ClINbSe2 (P-1, triclinic), neutral chlorine vacancy (V_Cl), 30-atom host supercell, chemical potentials taken from the elemental phases
functional: rVV10
defect formation energy: 2.90 eV

Ge3Sc (Cmcm, orthorhombic), neutral nitrogen interstitial defect (N_i), supercell size: 32 atoms, chemical potential limit: Sc-rich
functional: DFT (LDA)
remark: doubtful: it includes the strain energy of another functional's geometry
defect formation energy: -0.29 eV

ordered Si0.5Ge0.375Sn0.125 (Amm2, orthorhombic), neutral silicon vacancy (V_Si) (next to 2 Ge, 1 Si and 1 Sn), 32-atom host supercell, chemical potentials taken from the elemental phases
functional: AM05
remark: doubtful: it includes the strain energy of another functional's geometry
defect formation energy: 1.11 eV

In2LaPd3 (P63/mmc, hexagonal), neutral indium vacancy (V_In), 36-atom host supercell, chemical potentials taken from the elemental phases
functional: PET-OMAD-S (machine-learned potential)
defect formation energy: 1.92 eV

InNi6Sb (P4/mmm, tetragonal), neutral antimony-on-nickel antisite (Sb_Ni) (next to 8 Ni and 4 Sb), 32-atom host supercell, chemical potentials taken from the elemental phases
functional: r2SCAN+rVV10
defect formation energy: 2.93 eV

BGaIn2Sb4 (Pmm2, orthorhombic), neutral gallium-on-indium antisite (Ga_In), 32-atom host supercell, chemical potentials taken from the elemental phases
functional: DFT-PBEsol
defect formation energy: -0.23 eV

AlMg3Pd4 (I4/mmm, tetragonal), neutral magnesium vacancy (V_Mg) (14-fold site), 32-atom host supercell, chemical potentials taken from the elemental phases
functional: r2SCAN+D3(BJ)
defect formation energy: 2.27 eV

Ba4Ni (Fdd2, orthorhombic), neutral oxygen interstitial defect (O_i), supercell size: 30 atoms, chemical potential limit: Ni-rich
functional: DFT-PBEsol
defect formation energy: -3.90 eV

Al3CoSc3Sn2 (P31m, trigonal), neutral tin-on-scandium antisite (Sn_Sc), 27-atom host supercell, chemical potentials taken from the elemental phases
functional: DFT (r2SCAN)
defect formation energy: 2.79 eV

Sb3Se4, neutral Sb vacancy (site 1 of 2) in a sheet, 28-atom cell, Sb-rich
functional: DFT-PBEsol
defect formation energy: -0.23 eV

Ni3Sn4 (R-3m), neutral Ni vacancy (next to 2 Ni and 6 Sn), 28-atom cell, Sn-rich
functional: DFT-PBEsol
defect formation energy: 0.49 eV

Y4Rh3Pd (P4/mmm), neutral Pd vacancy, 32-atom cell, from the pure elements
functional: PET-MAD-S 1.6 (machine-learned potential)
defect formation energy: 1.91 eV

BaPdSr3 (I4mm, tetragonal), neutral barium self-interstitial (Ba_i), 25-atom host supercell, chemical potentials taken from the elemental phases
functional: PET-OMat-S (machine-learned potential)
defect formation energy: 1.34 eV

barium hexaboride (BaB6) (Pm-3m, cubic), neutral barium self-interstitial (Ba_i), supercell size: 56 atoms, chemical potential limit: Ba-rich
functional: MS-B86bl
defect formation energy: 9.38 eV

AsGa4InSb4 (Cm, monoclinic), neutral gallium vacancy (V_Ga) (site 2 of 4), 30-atom host supercell, chemical potentials taken from the elemental phases
functional: hybrid DFT (HSE06)
remark: doubtful: it includes the strain energy of another functional's geometry
defect formation energy: 2.98 eV

GaPPt5 (P4/mmm, tetragonal), neutral gallium-on-platinum antisite (Ga_Pt) (11-fold site), 28-atom host supercell, chemical potentials taken from the elemental phases
functional: PET-OMAD-S (machine-learned potential)
defect formation energy: 0.31 eV